DFT results

[r2SCAN meta-GGA] Ca3GeN3 in R-3: density = 3.45 g/cm³, energy above competing phases = -3 meV/atom, cohesive energy = 4.49 eV/atom
[r2SCAN+U] Li4Fe3Cr3Sb2O16 in Cm: density = 4.90 g/cm³, energy above competing phases = 8 meV/atom
[r2SCAN meta-GGA] orthorhombic MgSiN2 in Pna21, (010) surface: surface energy = 2.2 J/m2
[r2SCAN meta-GGA] Ta4BeB3 in Amm2: density of B p states at the Fermi level = 0.0142 per eV per atom of any kind
[r2SCAN meta-GGA] ZrVMo in Imma: volume = 17 Å³/atom
[r2SCAN meta-GGA] Cs2KMg2F7 in I4/mmm: formation energy = -3.4 eV/atom
[r2SCAN meta-GGA] Hf2N (dihafnium nitride) in Pnnm: shear modulus = 119 GPa, Young's modulus = 298 GPa
[r2SCAN meta-GGA] LuIrPtSi2 in P4/nmm, (112) surface: work function = 4.5 eV
[DFT (PBEsol)] Mo2Ni3Ge in P63/mmc: magnetic moment = 0.0 μB/atom
[r2SCAN meta-GGA] (101) CoNiSi surface in Pnma: work function = 4.8 eV
[r2SCAN meta-GGA] ScCoGa4 in Cmcm: formation energy = -0.4 eV/atom
[r2SCAN+rVV10] AgGaTeSe in I2_12_12_1: calculated band gap = 0.8 eV